{"compound": "cleavage of the Mo(CO)₄–H₂O bond in gas-phase Mo(CO)₄(OH₂)", "method": "ωB97M-V//ωB97X-D3(BJ)", "remark": "not checked against measurements", "BDE at 0 K [eV]": 0.89}
{"compound": "gas-phase dissociation Mg(OH)(OMe) → Mg(OMe) + OH", "method": "CCSD(T)//ωB97X-D3(BJ)", "remark": "not checked against measurements", "BDE at 0 K [eV]": 4.72}
{"compound": "reaction SiOBr₂(g) → SiBr₂(g) + O(g)", "method": "ωB97M-V//ωB97X-D3(BJ)", "remark": "not checked against measurements", "BDE at 0 K [eV]": 5.35}
{"compound": "reaction MoH(CO)(g) → Mo(CO)(g) + H(g)", "method": "B2GP-PLYP-D3(BJ)//ωB97X-D3(BJ)", "remark": "not checked against measurements", "BDE at 0 K [eV]": 2.81}
{"compound": "gas-phase dissociation GeCl4(NMe3) → GeCl4 + NMe3", "method": "r2SCAN-D4//ωB97X-D3(BJ)", "remark": "not checked against measurements", "BDE at 0 K [eV]": 0.24}
{"compound": "gas-phase dissociation InEt2(hmds) → InEt2 + hmds", "system": "hmds: bis(trimethylsilyl)amido", "method": "ωB97M-V//ωB97X-D3(BJ)", "remark": "not checked against measurements", "BDE at 0 K [eV]": 3.71}
{"compound": "the gas-phase dissociation WO2H → WO2 + H", "method": "CCSD(T)//ωB97X-D3(BJ)", "remark": "not checked against measurements; some of this molecule's thresholds have a large triples correction", "BDE at 0 K [eV]": 3.24}
{"compound": "reaction CF₃CH=CHCF₃(g) → CF₃CHCHCF₂(g) + F(g)", "system": "parent molecule: (E)-1,1,1,4,4,4-hexafluoro-2-butene", "method": "PBE0-D3(BJ)//ωB97X-D3(BJ)", "remark": "not checked against measurements", "BDE at 0 K [eV]": 4.55}
{"compound": "gas-phase dissociation AsMe2Ph → AsMePh + CH3", "method": "r2SCAN-D4//ωB97X-D3(BJ)", "remark": "not checked against measurements", "BDE at 0 K [eV]": 2.38}
{"compound": "cleavage of the IrH(PF₃)₃–PF₃ bond in gas-phase IrH(PF₃)₄", "method": "ωB97M-V//ωB97X-D3(BJ)", "remark": "not checked against measurements", "BDE at 0 K [eV]": 1.86}
{"compound": "reaction CF₃CH₂CF₃(g) → CF₃CHCF₃(g) + H(g)", "system": "parent molecule: 1,1,1,3,3,3-hexafluoropropane", "method": "PBE0-D3(BJ)//ωB97X-D3(BJ)", "remark": "not checked against measurements", "BDE at 0 K [eV]": 4.31}
{"compound": "the gas-phase dissociation Sb(iPr)Cl2 → SbCl2 + iPr", "method": "CCSD(T)//ωB97X-D3(BJ)", "remark": "not checked against measurements", "BDE at 0 K [eV]": 2.33}